Calculated properties

At the r²SCAN+rVV10 level, the reaction Si-N + HF → Si-F + H-N of one molecule with one Si-N bond in amorphous-phase Si₂N₂O (at one 1.73 Å bond picked for a low transition state, with the attacked Si bonded to 3 O and 1 N, and the leaving N to 3 Si at angles of 116° and 123° to the bond, with the molecule beside it, before it reacts) (remark: a learned potential made the glass) shows a Si–N distance (attacked atom to leaving atom) of 1.73 angstrom, a distance between the attacked Si and the F of the molecule of 3.32 angstrom, a distance d(F–H) between the molecule's F and the H being transferred of 1.01 angstrom and a N···H distance (leaving atom to transferred atom) of 2.64 angstrom.